r²SCAN with the gap of HSE06, with independent particles gives BiSiSe3 in R-3 a film's extinction coefficient k at 365 nm of 2.17 and a film's refractive index n at 365 nm of 4.32. r²SCAN+U, with independent particles gives the bismuth cobalt rhodium oxide BiCoRh2O5 in Cmcm a film's extinction coefficient k at 365 nm of 1.26 and a film's refractive index n at 365 nm of 2.63. r²SCAN, with independent particles predicts that the magnesium hafnium nitride MgHf3N in Pm-3m has a film's extinction coefficient k at 365 nm of 2.74 and a film's refractive index n at 365 nm of 2.37. r²SCAN with the gap of HSE06, with independent particles predicts that LuHfPt2SnBi in P-4m2 has a film's extinction coefficient k at 365 nm of 2.84 and a film's refractive index n at 365 nm of 3.42. r²SCAN+U with the gap of HSE06, with independent particles gives delafossite CuRhO2 in R-3m a film's extinction coefficient k at 365 nm of 0.55 and a film's refractive index n at 365 nm of 3.47. r²SCAN, with independent particles predicts that LaRuIrB2 in F222 has a film's extinction coefficient k at 365 nm of 2.49 and a film's refractive index n at 365 nm of 2.96. r²SCAN+rVV10, with independent particles predicts that Ba4InO in Cmcm has a film's extinction coefficient k at 365 nm of 1.87 and a film's refractive index n at 365 nm of 1.60. r²SCAN+U with the gap of HSE06, with independent particles predicts that the tin tantalum molybdenum oxide Sn2TaMoO6 in Fm-3m has a film's extinction coefficient k at 365 nm of 0.84 and a film's refractive index n at 365 nm of 3.10. r²SCAN+rVV10 with the gap of HSE06, with independent particles gives Sb4Se5S in P21/m a film's extinction coefficient k at 365 nm of 3.00 and a film's refractive index n at 365 nm of 3.89. r²SCAN, with independent particles gives the tungsten osmium nitride W2OsN in P4/nmm a film's extinction coefficient k at 365 nm of 3.14 and a film's refractive index n at 365 nm of 3.56. r²SCAN with the gap of HSE06, with independent particles predicts that wurtzite GeSi has a film's extinction coefficient k at 365 nm of 1.31 and a film's refractive index n at 365 nm of 5.12. r²SCAN, with independent particles gives the strontium rhodium silicide SrRhSi3 in I4mm a film's extinction coefficient k at 365 nm of 2.37 and a film's refractive index n at 365 nm of 2.26. r²SCAN, with independent particles gives W23Si44Bi8As2 in C2/m a film's extinction coefficient k at 365 nm of 2.47 and a film's refractive index n at 365 nm of 3.70. r²SCAN, with independent particles predicts that the lanthanum ruthenium silicide LaRu2Si2 in I4/mmm has a film's extinction coefficient k at 365 nm of 2.00 and a film's refractive index n at 365 nm of 2.67. r²SCAN+U with the gap of HSE06, with independent particles gives Rh11VO18 in P-3 a film's extinction coefficient k at 365 nm of 1.79 and a film's refractive index n at 365 nm of 4.05. r²SCAN+U with the gap of HSE06, with independent particles predicts that NdCuO3 in Pnma has a film's extinction coefficient k at 365 nm of 1.25 and a film's refractive index n at 365 nm of 2.30. r²SCAN with the gap of HSE06, with independent particles predicts that Lu5In5Te8Se2 in R-3m has a film's extinction coefficient k at 365 nm of 2.49 and a film's refractive index n at 365 nm of 4.06. r²SCAN with the gap of HSE06, with independent particles predicts that the calcium aluminum antimonide Ca3AlSb3 in Pnma has a film's extinction coefficient k at 365 nm of 2.51 and a film's refractive index n at 365 nm of 3.64. r²SCAN with the gap of HSE06, with independent particles gives Sc3PtAu2Si2Sb in Imm2 a film's extinction coefficient k at 365 nm of 2.82 and a film's refractive index n at 365 nm of 3.27. r²SCAN, with independent particles gives Ga4Bi3As in I-42m a film's extinction coefficient k at 365 nm of 2.53 and a film's refractive index n at 365 nm of 3.86. r²SCAN with the gap of HSE06, with independent particles predicts that half-Heusler HfPtGe in F-43m has a film's extinction coefficient k at 365 nm of 2.81 and a film's refractive index n at 365 nm of 4.80. r²SCAN with the gap of HSE06, with independent particles predicts that Cu2MgO4 in Pca21 has a film's extinction coefficient k at 365 nm of 1.42 and a film's refractive index n at 365 nm of 3.31. r²SCAN, with independent particles predicts that NiAsTe in P213 has a film's extinction coefficient k at 365 nm of 3.41 and a film's refractive index n at 365 nm of 2.33. r²SCAN, with independent particles gives Mo3AlGe3Si2 in C2 a film's extinction coefficient k at 365 nm of 2.37 and a film's refractive index n at 365 nm of 3.98. r²SCAN, with independent particles predicts that Ta3NbN4 in P-6m2 has a film's extinction coefficient k at 365 nm of 2.05 and a film's refractive index n at 365 nm of 3.86.